DFT results

r²SCAN+rVV10 predicts that Nb2Co (101) in No. 140 (3.8 Å thick film) has a surface formation energy of 2.93 J m⁻².
rSCAN predicts that rock-salt gallium(III) phosphide (001) (7.6 Å thick film) (remark: doubtful: it includes the strain energy of another functional's geometry) has a surface formation energy of 0.52 J m⁻². When GaP (F-43m) is measured, the surface energy is 1.5 J/m² (single crystal, (110) face, indentation bend fracture).
HSE03+SOC gives ordered Sr0.5Ca0.5Si2 (100) in No. 119 (8.6 Å thick film) (remark: doubtful: it includes the strain energy of another functional's geometry) a surface formation energy of 0.79 J m⁻².
EAM (force field) gives the (100) surface of Ti2Al5 in C2/m (11.3 Å film) a surface formation energy of 1.27 J m⁻².
WC gives Ta5W4Cu (110) in No. 123 (9.1 Å thick film) (remark: doubtful: it includes the strain energy of another functional's geometry) a surface formation energy of 3.06 J m⁻².
SevenNet-0 (machine-learned potential) predicts that the (110) surface of MnRhSb in F-43m (6.4 Å film) has a surface formation energy of 1.30 J m⁻².
MACE-MPA-0 (machine-learned potential) gives ordered SnSe0.25Te0.75 (010) in No. 13 (8.8 Å thick film) a surface formation energy of 0.15 J m⁻².
PBEsol predicts that HfPd2Cu (100) in No. 59 (6.8 Å thick film) has a surface formation energy of 1.78 J m⁻².
r2SCAN gives MgZnSi2O6 (001) in No. 15 (9.9 Å thick film) a surface formation energy of 1.37 J m⁻².
r²SCAN+D3(BJ) gives the (100) surface of Pd4AgSn in C2/m (16.8 Å film) a surface formation energy of 1.93 J m⁻².
r2SCAN predicts that PdAu2Sn4 (010) in No. 12 (4.2 Å thick film) has a surface formation energy of 0.68 J m⁻².
r²SCAN+SOC predicts that Mg3La3PdAu2 (10-10) in No. 189 (13.4 Å thick film) (remark: doubtful: it includes the strain energy of another functional's geometry) has a surface formation energy of 1.09 J m⁻².
LDA (VWN) predicts that ScHfZn2 (110) in No. 225 (9.3 Å thick film) (remark: doubtful: it includes the strain energy of another functional's geometry) has a surface formation energy of 1.77 J m⁻².
PBEsol+D3(BJ) gives K2NiF4-type C2S (100) (5.3 Å thick film) (remark: doubtful: it includes the strain energy of another functional's geometry) a surface formation energy of 1.80 J m⁻².
r2SCAN predicts that TeSe (010) in No. 19 (9.9 Å thick film) (remark: doubtful: it includes the strain energy of another functional's geometry) has a surface formation energy of 0.18 J m⁻².
r2SCAN gives TaMo6 (0001) in No. 166 (6.4 Å thick film) a surface formation energy of 3.42 J m⁻².
r2SCAN gives SrMg2Y (110) in No. 123 (5.6 Å thick film) a surface formation energy of 0.71 J m⁻².
MACE-MPA-0 (machine-learned potential) predicts that K2PdS2 (100) in No. 71 (9.0 Å thick film) has a surface formation energy of 0.70 J m⁻².
HSE06 predicts that the (100) surface of CaFeSn3 in I4mm (7.1 Å film) (remark: doubtful: it includes the strain energy of another functional's geometry) has a surface formation energy of 0.43 J m⁻².
MACE-MPA-0 (machine-learned potential) predicts that Cr4Ru (100) in No. 87 (9.6 Å thick film) has a surface formation energy of 2.88 J m⁻².
r²SCAN+SOC gives the (010) surface of HfTi2Se in Cmcm (14.6 Å film) (remark: doubtful: it includes the strain energy of another functional's geometry) a surface formation energy of 2.17 J m⁻².
HISS predicts that AcOH (10-10) in No. 166 (3.6 Å thick film) (remark: doubtful: it includes the strain energy of another functional's geometry) has a surface formation energy of 0.94 J m⁻².
HSE06 predicts that Li2Ba2SbBi (11-20) in No. 187 (9.8 Å thick film) has a surface formation energy of 0.63 J m⁻².
MACE-MPA-0 (machine-learned potential) predicts that orthorhombic silver indium diselenide (010) (17.1 Å thick film) has a surface formation energy of 0.26 J m⁻².